DFT results

compound  case  method  remark  result
gaseous i-C3F7CN  name: heptafluoroisobutyronitrile  ωB97M-V//ωB97X-D3(BJ)  -  C 2p AO contribution to the ionized MO (vertical ionization) 37 %; N 2p AO contribution to the ionized MO (vertical ionization) 32 %; F 2p AO contribution to the ionized MO (vertical ionization) 25 %; rms radius of the hole orbital for vertical ionization 1.9 Å
gaseous AlMe2(iPr)  name: isopropyldimethylaluminium  ωB97M-V//ωB97X-D3(BJ)  -  C 2p AO contribution to the ionized MO (vertical ionization) 69 %; H 1s AO contribution to the ionized MO (vertical ionization) 16 %; Al 3p AO contribution to the ionized MO (vertical ionization) 9 %; rms radius of the hole orbital for vertical ionization 2.0 Å
gaseous InMe2(CF3)  name: dimethyl(trifluoromethyl)indium  ωB97M-V//ωB97X-D3(BJ)  -  C 2p AO contribution to the ionized MO (vertical ionization) 41 %; F 2p AO contribution to the ionized MO (vertical ionization) 26 %; In 5p AO contribution to the ionized MO (vertical ionization) 14 %; C 2s AO contribution to the ionized MO (vertical ionization) 12 %; contribution from outside the free atoms' occupied shells to the orbital emptied by vertical ionisation 4 %; rms radius of the hole orbital for vertical ionization 2.0 Å
gaseous PdCp(allyl)  name: (allyl)(cyclopentadienyl)palladium  ωB97M-V//ωB97X-D3(BJ)  -  C 2p AO contribution to the ionized MO (vertical ionization) 74 %; Pd 4d AO contribution to the ionized MO (vertical ionization) 23 %; rms radius of the hole orbital for vertical ionization 2.0 Å
gaseous SnMe3(CH2SiMe3)  name: trimethyl(trimethylsilylmethyl)tin  ωB97M-V//ωB97X-D3(BJ)  -  C 2p AO contribution to the ionized MO (vertical ionization) 72 %; Sn 5p AO contribution to the ionized MO (vertical ionization) 14 %; H 1s AO contribution to the ionized MO (vertical ionization) 5 %; Si 3p AO contribution to the ionized MO (vertical ionization) 4 %; rms radius of the hole orbital for vertical ionization 2.3 Å
gaseous Hf(iPr)(OMe)3  name: isopropyltrimethoxohafnium  ωB97M-V//ωB97X-D3(BJ)  -  C 2p AO contribution to the ionized MO (vertical ionization) 60 %; H 1s AO contribution to the ionized MO (vertical ionization) 15 %; Hf 5d AO contribution to the ionized MO (vertical ionization) 12 %; Hf 6s AO contribution to the ionized MO (vertical ionization) 5 %; rms radius of the hole orbital for vertical ionization 1.7 Å
gaseous C2F2  name: difluoroacetylene  ωB97M-V//ωB97X-D3(BJ)  -  C 2p AO contribution to the ionized MO (vertical ionization) 69 %; F 2p AO contribution to the ionized MO (vertical ionization) 24 %; contribution from outside the free atoms' occupied shells to the orbital emptied by vertical ionisation 7 %; rms radius of the hole orbital for vertical ionization 1.3 Å
gaseous In(C5Me5)  name: (pentamethylcyclopentadienyl)indium  ωB97M-V//ωB97X-D3(BJ)  -  C 2p AO contribution to the ionized MO (vertical ionization) 82 %; H 1s AO contribution to the ionized MO (vertical ionization) 10 %; In 5p AO contribution to the ionized MO (vertical ionization) 6 %; rms radius of the hole orbital for vertical ionization 2.0 Å
gaseous C5Me5  name: pentamethylcyclopentadienyl radical  ωB97M-V//ωB97X-D3(BJ)  -  C 2p AO contribution to the ionized MO (vertical ionization) 89 %; H 1s AO contribution to the ionized MO (vertical ionization) 10 %; rms radius of the hole orbital for vertical ionization 1.9 Å
gaseous W(tBu)F5  name: (tert-butyl)pentafluorotungsten  ωB97M-V//ωB97X-D3(BJ)  -  C 2p AO contribution to the ionized MO (vertical ionization) 45 %; W 5d AO contribution to the ionized MO (vertical ionization) 21 %; H 1s AO contribution to the ionized MO (vertical ionization) 15 %; F 2p AO contribution to the ionized MO (vertical ionization) 12 %; rms radius of the hole orbital for vertical ionization 1.9 Å
gaseous Ni(EtCp)F  name: (ethylcyclopentadienyl)fluoronickel  ωB97M-V//ωB97X-D3(BJ)  spin-contaminated  C 2p AO contribution to the ionized MO (vertical ionization) 84 %; Ni 3d AO contribution to the ionized MO (vertical ionization) 9 %; rms radius of the hole orbital for vertical ionization 1.9 Å
gaseous CuCp(SMe2)  name: (cyclopentadienyl)(dimethyl sulfide)copper  ωB97M-V//ωB97X-D3(BJ)  -  C 2p AO contribution to the ionized MO (vertical ionization) 70 %; Cu 3d AO contribution to the ionized MO (vertical ionization) 24 %; rms radius of the hole orbital for vertical ionization 1.9 Å
gaseous CHBr  name: bromomethylene  ωB97M-V//ωB97X-D3(BJ)  a ground state's spin is unsure  C 2p AO contribution to the ionized MO (vertical ionization) 48 %; Br 4p AO contribution to the ionized MO (vertical ionization) 30 %; C 2s AO contribution to the ionized MO (vertical ionization) 17 %; rms radius of the hole orbital for vertical ionization 1.5 Å
gaseous Sr(allyl)2  name: bis(allyl)strontium  ωB97M-V//ωB97X-D3(BJ)  -  C 2p AO contribution to the ionized MO (vertical ionization) 93 %; contribution from outside the free atoms' occupied shells to the orbital emptied by vertical ionisation 5 %; rms radius of the hole orbital for vertical ionization 1.8 Å
gaseous ZnH(OSiMe3)  name: hydrido(trimethylsiloxo)zinc  ωB97M-V//ωB97X-D3(BJ)  -  C 2p AO contribution to the ionized MO (vertical ionization) 45 %; O 2p AO contribution to the ionized MO (vertical ionization) 38 %; H 1s AO contribution to the ionized MO (vertical ionization) 4 %; rms radius of the hole orbital for vertical ionization 1.9 Å
gaseous TiMe4  name: tetramethyltitanium  ωB97M-V//ωB97X-D3(BJ)  -  C 2p AO contribution to the ionized MO (vertical ionization) 64 %; Ti 3d AO contribution to the ionized MO (vertical ionization) 27 %; rms radius of the hole orbital for vertical ionization 1.9 Å
gaseous IrCp(CO)2  name: dicarbonyl(cyclopentadienyl)iridium  ωB97M-V//ωB97X-D3(BJ)  -  C 2p AO contribution to the ionized MO (vertical ionization) 56 %; Ir 5d AO contribution to the ionized MO (vertical ionization) 28 %; O 2p AO contribution to the ionized MO (vertical ionization) 13 %; rms radius of the hole orbital for vertical ionization 2.1 Å
gaseous AlMe3(thf)  name: trimethyl(tetrahydrofuran)aluminium  ωB97M-V//ωB97X-D3(BJ)  -  C 2p AO contribution to the ionized MO (vertical ionization) 76 %; Al 3p AO contribution to the ionized MO (vertical ionization) 8 %; H 1s AO contribution to the ionized MO (vertical ionization) 6 %; C 2s AO contribution to the ionized MO (vertical ionization) 6 %; rms radius of the hole orbital for vertical ionization 2.0 Å
gaseous GaEt2Cl  name: chlorodiethylgallium  ωB97M-V//ωB97X-D3(BJ)  -  C 2p AO contribution to the ionized MO (vertical ionization) 66 %; H 1s AO contribution to the ionized MO (vertical ionization) 11 %; Cl 3p AO contribution to the ionized MO (vertical ionization) 10 %; Ga 4p AO contribution to the ionized MO (vertical ionization) 8 %; rms radius of the hole orbital for vertical ionization 2.3 Å
gaseous Ge(allyl)Me3  name: (allyl)trimethylgermane  ωB97M-V//ωB97X-D3(BJ)  -  C 2p AO contribution to the ionized MO (vertical ionization) 84 %; Ge 4p AO contribution to the ionized MO (vertical ionization) 8 %; H 1s AO contribution to the ionized MO (vertical ionization) 4 %; rms radius of the hole orbital for vertical ionization 2.0 Å
gaseous BaMe2  name: dimethylbarium  ωB97M-V//ωB97X-D3(BJ)  -  C 2p AO contribution to the ionized MO (vertical ionization) 78 %; C 2s AO contribution to the ionized MO (vertical ionization) 8 %; contribution from outside the free atoms' occupied shells to the orbital emptied by vertical ionisation 9 %; rms radius of the hole orbital for vertical ionization 2.3 Å
gaseous Si(CH2tBu)(OMe)3  name: trimethoxy(neopentyl)silane  ωB97M-V//ωB97X-D3(BJ)  -  C 2p AO contribution to the ionized MO (vertical ionization) 46 %; O 2p AO contribution to the ionized MO (vertical ionization) 37 %; H 1s AO contribution to the ionized MO (vertical ionization) 10 %; rms radius of the hole orbital for vertical ionization 2.3 Å
gaseous Ge(CH2SiMe3)Cl3  name: trichloro(trimethylsilylmethyl)germane  ωB97M-V//ωB97X-D3(BJ)  -  C 2p AO contribution to the ionized MO (vertical ionization) 57 %; Cl 3p AO contribution to the ionized MO (vertical ionization) 22 %; Si 3p AO contribution to the ionized MO (vertical ionization) 10 %; H 1s AO contribution to the ionized MO (vertical ionization) 5 %; rms radius of the hole orbital for vertical ionization 2.6 Å
gaseous ScMe2(OH)  name: hydroxodimethylscandium  ωB97M-V//ωB97X-D3(BJ)  -  C 2p AO contribution to the ionized MO (vertical ionization) 76 %; Sc 3d AO contribution to the ionized MO (vertical ionization) 7 %; C 2s AO contribution to the ionized MO (vertical ionization) 5 %; contribution from outside the free atoms' occupied shells to the orbital emptied by vertical ionisation 4 %; rms radius of the hole orbital for vertical ionization 2.0 Å